Nb3VMoC5 (Cm) was studied in HSE06, where its volume per atom equals 10.4 Å³/atom. Pb3Zn4S7 (Cm) was studied in PBEsol, where its hole effective mass (harmonic mean over directions) equals 1.050 m₀. Within r²SCAN, Au3Ag4 (Immm) (ε_[100] = +2.25%, uniaxial) is found to have a length of lattice vector a of 2.969 Å, a cell length b of 4.062 Å, a cell length c of 20.30 Å, a density ρ of 13.87 g/cm^3, a ⟨dNN⟩ of 2.894 Å and a shortest center-to-vertex distance in the Ag coordination polyhedron of 2.889 Å. Within HSE06, RbLiHgTe2 (I-4m2) is found to have a volume per atom of 32.7 Å³/atom. Within SOGGA, Cd3STe2 (Imm2) (-3% (001) biaxial strain, out-of-plane dimension fixed) is found to have a hole effective mass (harmonic mean over directions) of 0.167 m₀, a total energy per atom referenced to zero strain of 20.33 meV/atom and a mean in-plane stress (negative in compression) of -3.564 GPa. HgZnSSe (P2/m) was studied in SOGGA11, where its volume per atom equals 19.8 Å³/atom. Within r²SCAN, Ag5Cu3 (I4mm) (remark: doubtful) is found to have a Hill shear modulus of 29.35 GPa, a VRH Young's modulus of 81.30 GPa, a ν (Hill average) of 0.385, a longitudinal sound speed in the polycrystalline material of 3.959 km s⁻¹, a S-wave velocity of the polycrystalline material of 1.712 km s⁻¹ and a ΘD (elastic) of 232.8 K. Within PBEsol, SrPdCoAl5 (Imm2) is found to have a volume per atom of 17.9 Å³/atom.